crystal	symmetry	case	functional	remark	result
YGaGe	P3m1	neutral Ga antisite on the Ge site, 24-site supercell	DFT (LDA)	-	density of electronic states g(E) within roughly 0.4 eV on either side of the Fermi level 0.216 states/eV per atom
Zr₂VC(11-20)	P6₃/mmc	6.4 Å thick film	PBEsol+DMFT	-	calculated energy band gap 0.00 eV
SrZn	-	(001) film, ≈12 Å thick, Zn → Hg substitution at the outermost Zn sites	DFT-r2SCAN	-	work function Φ 2.81 eV
TaCo₄Al₃	I4/mmm	-	PBEsol+SOC	-	density of electronic states g(E) within roughly 0.2 eV on either side of the Fermi level 0.402 states/eV per atom; largest single-site spin moment (m_max) 0.569 μB; maximum absolute local orbital moment 0.028 μB
MgMo₂Si₂(100)	P4/mbm	6.6 Å thick film	DFT-r2SCAN	-	density of electronic states g(E) within roughly 0.2 eV on either side of the Fermi level 0.930 states/eV per atom
CaIrCoSi₂(100)	I-4m2	5.9 Å thick film	HSEsol	-	calculated energy band gap 0.00 eV
TlBC₄N₄	C2/c	Ge-for-C substitution, 1 of 16 replaced	DFT-r2SCAN	-	substitution energy E_sub 2.64 eV
Ba₃Ga₂(110)	C2/c	18.4 Å thick film	optPBE-vdW	-	density of electronic states g(E) within roughly 0.2 eV on either side of the Fermi level 0.809 states/eV per atom
Nb₂V₃Fe(10-10)	P6₃/mmc	12.9 Å thick film	PET-OMat-S (machine-learned potential)	-	surface formation energy 2.56 J/m2
Sc₈C₄N	R-3m	-	BLYP	doubtful: the average over energy may be far from the value at the Fermi level itself, and can even change the other way	density of electronic states g(E) within roughly 0.4 eV on either side of the Fermi level 0.599 states/eV per atom
V5Al3	I-4m2	(100) surface, 9.2 Å film	DFT-r2SCAN	-	calculated energy band gap 0.00 eV
ordered PdSe₀.₇₅S₁.₂₅	P3m1	-	HSE06+D3(BJ)	-	V/N 17.0 Å³ per atom